At the r2SCAN+rVV10 level, Cs4Nb20S41 in R3m, No. 160 shows a layer exfoliation energy of 11.4 meV Å⁻².

According to r2SCAN+rVV10, Sr2Pb6La4V5S22 in P-1, No. 2 has a layer exfoliation energy of 33.8 meV Å⁻² and an exfoliation energy E_exf (dispersion term omitted) of 16.2 meV Å⁻².

At the optB86b-vdW level, Ga3Te2S in Cm, No. 8 shows a layer exfoliation energy of 17.9 meV Å⁻².

According to r2SCAN+D4, V3Se3I in P3m1, No. 156 has a layer exfoliation energy of 18.0 meV Å⁻².

At the r2SCAN+D4 level, ScGeSe3 in Cmc2_1, No. 36 shows a layer exfoliation energy of 15.2 meV Å⁻² and an exfoliation energy E_exf (dispersion term omitted) of 3.7 meV Å⁻².

According to r2SCAN+U+rVV10, Fe9Si12B3O40NH8 in Cm, No. 8 has a layer exfoliation energy of 7.1 meV Å⁻².

At the r2SCAN+D4 level, bismuth telluride in P-3c1, No. 165 shows a layer exfoliation energy of 11.1 meV Å⁻².

At the r2SCAN+rVV10 level, KSr9Cu9P9 in R3m, No. 160 shows a layer exfoliation energy of 40.8 meV Å⁻² and an exfoliation energy E_exf (dispersion term omitted) of 33.8 meV Å⁻².

According to r2SCAN+rVV10, VTe3 in Cmcm has a layer exfoliation energy of 26.4 meV Å⁻² and an exfoliation energy E_exf (dispersion term omitted) of 6.7 meV Å⁻².

At the r2SCAN+U+rVV10 level, CrCl2F in Immm, No. 71 shows a layer exfoliation energy of 13.8 meV Å⁻².

According to r2SCAN+D4, CuAlP2Se6 in R3, No. 146 has a layer exfoliation energy of 16.1 meV Å⁻² and an exfoliation energy E_exf (dispersion term omitted) of 4.4 meV Å⁻².

At the r2SCAN+U+rVV10 level, Mn3(SeO3)4 in P-1, No. 2 shows a layer exfoliation energy of 22.4 meV Å⁻².

At the r2SCAN+D4 level, LiB18N18 in C2/m, No. 12 shows a layer exfoliation energy of 30.4 meV Å⁻² and an exfoliation energy E_exf (dispersion term omitted) of 14.4 meV Å⁻².

At the r2SCAN+D4 level, Ge3TeSe2 in P3m1, No. 156 shows a layer exfoliation energy of 36.3 meV Å⁻².

According to r2SCAN+D4, Ta3Nb2O11BrF in P1, No. 1 has a layer exfoliation energy of 6.3 meV Å⁻².

According to r2SCAN+rVV10, Ti2PTe2 in R-3m, No. 166 has a layer exfoliation energy of 22.6 meV Å⁻².

According to r2SCAN+D4, Ta3Nb2O11ClF in P1 has a layer exfoliation energy of 5.8 meV Å⁻² and an exfoliation energy E_exf (dispersion term omitted) of 1.1 meV Å⁻².

At the r2SCAN+rVV10 level, Ta2Ni10BiSe3 in Amm2, No. 38 shows a layer exfoliation energy of 41.1 meV Å⁻² and an exfoliation energy E_exf (dispersion term omitted) of 16.4 meV Å⁻².

According to r2SCAN+D4, Te2SO7 in Pmn2_1, No. 31 has a layer exfoliation energy of 43.8 meV Å⁻² and an exfoliation energy E_exf (dispersion term omitted) of 29.5 meV Å⁻².

At the r2SCAN+rVV10 level, PdInTe4 in C2/c, No. 15 shows a layer exfoliation energy of 34.7 meV Å⁻² and an exfoliation energy E_exf (dispersion term omitted) of 18.4 meV Å⁻².

At the r2SCAN+rVV10 level, La6Ge6V5S22 in P-1, No. 2 shows a layer exfoliation energy of 33.7 meV Å⁻² and an exfoliation energy E_exf (dispersion term omitted) of 15.0 meV Å⁻².

According to r2SCAN+rVV10, NiGa2Se4 in P-3m1, No. 164 has a layer exfoliation energy of 16.4 meV Å⁻².

At the r2SCAN+rVV10 level, Cd2In2Se5 in R3m, No. 160 shows a layer exfoliation energy of 33.2 meV Å⁻² and an exfoliation energy E_exf (dispersion term omitted) of 18.1 meV Å⁻².

According to rev-vdW-DF2, SrZnPbAs2 in R-3m has a layer exfoliation energy of 24.0 meV Å⁻².